Simulation summary

We ran LDA on Zr3GeO8 (Pmmm) (remark: doubtful: it includes the strain energy of another functional's geometry) and found that its heat of formation is -3.2 eV per atom.
We ran SevenNet-0 (machine-learned potential) on SmFe2Pb2 (I4/mmm) and found that its heat of formation is 0.1 eV per atom.